Compound	Symmetry	Theory	Result	measured
Nb5Ga	Cmmm	DFT-r2SCAN	density 8.46 g/cm³; energy above competing phases 38 meV/atom; cohesive energy 5.98 eV/atom; states at Fermi level 0.85 per eV per atom	-
Zr5BN4	I4/m	DFT-r2SCAN	density 6.92 g/cm³; energy above competing phases 20 meV/atom; cohesive energy 7.09 eV/atom; states at Fermi level 0.26 per eV per atom	-
TiNb2AlC2	P63/mmc	DFT-r2SCAN	density 6.03 g/cm³; cohesive energy 6.82 eV/atom; states at Fermi level 0.25 per eV per atom	-
Cd3TeO6	P21/c	DFT-r2SCAN	density 7.42 g/cm³; energy above competing phases 10 meV/atom; cohesive energy 3.56 eV/atom	-
CdIn2SnP4	I-42m	DFT-r2SCAN	density 4.74 g/cm³; energy above competing phases 1 meV/atom; cohesive energy 3.11 eV/atom	-
Ti4O	Pmmm	DFT-r2SCAN	density 4.88 g/cm³; energy above competing phases 16 meV/atom; cohesive energy 5.52 eV/atom; states at Fermi level 0.66 per eV per atom	-
Hg2OI	C2/c	DFT-r2SCAN	density 8.65 g/cm³; energy above competing phases -1 meV/atom; cohesive energy 1.62 eV/atom	-
YRhSn	P-62m	DFT-r2SCAN	density 8.21 g/cm³; energy above competing phases -52 meV/atom; cohesive energy 5.23 eV/atom; states at Fermi level 0.59 per eV per atom	-
Pb2HgO2(SO4)	P-1	DFT-r2SCAN	density 7.40 g/cm³; energy above competing phases -10 meV/atom; cohesive energy 3.92 eV/atom	-
ZnAlAsS	Pmn21	DFT-r2SCAN	density 3.91 g/cm³; energy above competing phases 1 meV/atom; cohesive energy 3.52 eV/atom	-
Sc2Ir3Al	P-3m1	DFT-r2SCAN	density 12.42 g/cm³; energy above competing phases 20 meV/atom; cohesive energy 6.59 eV/atom; states at Fermi level 0.02 per eV per atom	-
Y16Al15CrO48	P-1	r2SCAN0	density 5.46 g/cm³; energy above competing phases 1 meV/atom	-
GdFeB4	Pbam	DFT-r2SCAN	density 7.27 g/cm³; energy above competing phases -2 meV/atom; cohesive energy 6.12 eV/atom; states at Fermi level 0.20 per eV per atom	-
AgGaTeSe	I212121	r2SCAN+rVV10	density 5.86 g/cm³; energy above competing phases 15 meV/atom; cohesive energy 3.25 eV/atom	-
C2H4B2O2	C2/c	r2SCAN+rVV10	density 1.19 g/cm³; energy above competing phases 732 meV/atom; cohesive energy 4.56 eV/atom	-
SrSnP	P4/nmm	r2SCAN+rVV10	density 4.64 g/cm³; energy above competing phases -23 meV/atom; cohesive energy 3.87 eV/atom; states at Fermi level 0.27 per eV per atom	-
1T'-TaTe2	-	r2SCAN+rVV10	density 9.01 g/cm³; energy above competing phases -42 meV/atom; cohesive energy 4.82 eV/atom; states at Fermi level 0.34 per eV per atom	density = 9.4 g/cm³ (monoclinic, 298 K)
Nb3Pd	Pm-3n	DFT-r2SCAN	density 9.22 g/cm³; cohesive energy 5.99 eV/atom; states at Fermi level 1.044 per eV per atom	-
Dy6WO12	R-3	r2SCAN+rVV10	density 8.84 g/cm³; energy above competing phases -24 meV/atom	-
K2ZrO3	Pnma	DFT-r2SCAN	density 3.38 g/cm³; energy above competing phases 6 meV/atom; cohesive energy 5.33 eV/atom	density = 3.3 g/cm³ (single crystal, X-ray density, X-ray diffraction)
HoNiBi	F-43m	r2SCANh	density 11.01 g/cm³; energy above competing phases -76 meV/atom	-
GdNiGa3Ge	I4mm	DFT-r2SCAN	density 7.87 g/cm³; energy above competing phases 31 meV/atom; cohesive energy 4.04 eV/atom; states at Fermi level 0.36 per eV per atom	-
Pd2Sn	Pnma	DFT-r2SCAN	density 10.90 g/cm³; energy above competing phases -11 meV/atom; cohesive energy 4.33 eV/atom; states at Fermi level 0.36 per eV per atom	density = 11.08 g/cm³ (paolovite, calculated from cell, X-ray)
MnNi6Ge	P4/mmm	DFT-r2SCAN	density 8.95 g/cm³; energy above competing phases 18 meV/atom; cohesive energy 4.58 eV/atom; states at Fermi level 0.55 per eV per atom	-